Computed values

HSE06 run on ZnCuSb2 (Amm2) (remark: doubtful: it includes the strain energy of another functional's geometry) finished: formation enthalpy = 0.03 eV per atom
HSE06 run on trigonal MgTiTeO6 (P312) finished: formation enthalpy = -2.11 eV per atom
r2SCAN+SOC run on tetragonal HgMgC4N4S4 (I-4) finished: formation enthalpy = -0.12 eV per atom
HSE06+D3(BJ) run on monoclinic TiPtSSe3 (Pm) finished: formation enthalpy = -0.88 eV per atom
PET-MAD-S 1.6+D3(BJ) (machine-learned potential) run on trigonal InAl2P2As (P3m1) finished: formation enthalpy = -0.55 eV per atom
PBEsol run on tetragonal Ba2Ca2As2O (I4/mmm) finished: formation enthalpy = -1.76 eV per atom
PBEsol run on orthorhombic Nb4C3N (Fmm2) finished: formation enthalpy = -0.51 eV per atom
r2SCAN run on FeCo2AlC (P4/mmm) finished: formation enthalpy = -0.08 eV per atom
r2SCAN run on CoLi7 (I4/mmm) finished: formation enthalpy = 0.14 eV per atom
SCAN+rVV10 run on ScSbNi2O6 (R3) (remark: not the ground state; doubtful: it includes the strain energy of another functional's geometry) finished: formation enthalpy = -2.16 eV per atom
LDA run on cubic Be3HgTe4 (P-43m) (remark: doubtful: it includes the strain energy of another functional's geometry) finished: formation enthalpy = -0.24 eV per atom
LDA run on Ag2PbSnCl6 (R3) finished: formation enthalpy = -0.93 eV per atom
PET-OMAD-S (machine-learned potential) run on tetragonal NaMgBN2 (I-4m2) finished: formation enthalpy = -0.71 eV per atom
PBEsol run on tetragonal SrMg2InAl (I4mm) finished: formation enthalpy = -0.22 eV per atom
WC run on PdCuAsO (P4/nmm) (remark: doubtful: it includes the strain energy of another functional's geometry) finished: formation enthalpy = -0.28 eV per atom
PBEsol run on hexagonal Sc2NbB6 (P6/mmm) finished: formation enthalpy = -0.96 eV per atom